1. hexagonal AuMn5 (P-62m, no. 189): GGA-PBEsol (remark: without LO-TO splitting) top zone-centre optical mode 279 cm-1
2. orthorhombic Cr3Sr2O3S2 (Pbam, no. 55): PET-OMat-S (machine-learned potential) (remark: without LO-TO splitting) top zone-centre optical mode 535 cm-1
3. monoclinic C3H5ClN2S (P2_1/c, no. 14): rVV10 (remark: without LO-TO splitting) top zone-centre optical mode 3222 cm-1
4. orthorhombic Ni4PtCo2 (Imm2, no. 44): EAM (force field) (remark: without LO-TO splitting) top zone-centre optical mode 303 cm-1
5. BaSrScRuO6 (F-43m): SevenNet-0 (machine-learned potential) (remark: not the ground state; without LO-TO splitting) top zone-centre optical mode 728 cm-1
6. cubic RuBe4Ge (F-43m, no. 216): GGA-PBEsol (remark: without LO-TO splitting) top zone-centre optical mode 792 cm-1
7. orthorhombic IrLaGe2 (Cmcm, no. 63): GGA-PBEsol (remark: without LO-TO splitting) top zone-centre optical mode 254 cm-1
8. rhombohedral Pd3Pt2Co (R32, no. 155): EAM (force field) (remark: without LO-TO splitting) top zone-centre optical mode 219 cm-1
9. rhombohedral Mo2Ba3O9 (R-3m, no. 166): vdW-DF-cx (remark: without LO-TO splitting) top zone-centre optical mode 827 cm-1
10. tetragonal Pd8Fe (I4/mmm, no. 139): EAM (force field) (remark: without LO-TO splitting) top zone-centre optical mode 202 cm-1
11. URuIn5 (P4/mmm): MACE-MPA-0 (machine-learned potential) (remark: not the ground state; without LO-TO splitting) top zone-centre optical mode 189 cm-1
12. tetragonal SnNa2H5F (I4mm, no. 107): SevenNet-0 (machine-learned potential) (remark: doubtful: it relaxed to a cell whose proportions differ from the given one's by over 8%; without LO-TO splitting) top zone-centre optical mode 1528 cm-1
13. hexagonal Cu5Ag (P-62m, no. 189): HISS (remark: without LO-TO splitting) top zone-centre optical mode 211 cm-1
14. tetragonal AlAuS2 (P4_2/m, no. 84): GGA-PBEsol (remark: doubtful: it relaxed to a cell whose proportions differ from the given one's by over 8%; without LO-TO splitting) top zone-centre optical mode 495 cm-1
15. tetragonal IrFeHf2 (P4/mmm, no. 123): MACE-MPA-0 (machine-learned potential) (remark: without LO-TO splitting) top zone-centre optical mode 135 cm-1
16. hexagonal Ba2AgKSb2 (P-6m2, no. 187): SevenNet-l3i5 (machine-learned potential) (remark: without LO-TO splitting) top zone-centre optical mode 112 cm-1
17. TaRuFeAl (F-43m): optB88-vdW (remark: without LO-TO splitting) top zone-centre optical mode 305 cm-1
18. triclinic C12H11Cl3CoN6 (P-1, no. 2), at 2 GPa: r2SCAN+D3(BJ) (remark: without LO-TO splitting) top zone-centre optical mode 3363 cm-1
19. tetragonal CuZrMg2 (I4/mmm, no. 139): EAM (force field) (remark: without LO-TO splitting) top zone-centre optical mode 325 cm-1
20. tetragonal Mg3BN3 (magnesium boron nitride) (P4/mmm, no. 123): WC (remark: without LO-TO splitting) top zone-centre optical mode 1736 cm-1
21. monoclinic PtSnO4 (P2/m, no. 10): SevenNet-l3i5 (machine-learned potential) (remark: doubtful; without LO-TO splitting) top zone-centre optical mode 711 cm-1
22. monoclinic ordered Ba1.5Sr0.5ZnO3 (C2, no. 5): MACE-MPA-0 (machine-learned potential) (remark: without LO-TO splitting) top zone-centre optical mode 494 cm-1
23. cubic CuNiNb6 (Pm-3, no. 200): GGA-PBEsol (remark: without LO-TO splitting) top zone-centre optical mode 258 cm-1
24. B2 WMo (Pm-3m), +1% biaxial strain in the (001) plane: EAM (force field) (remark: without LO-TO splitting) top zone-centre optical mode 192 cm-1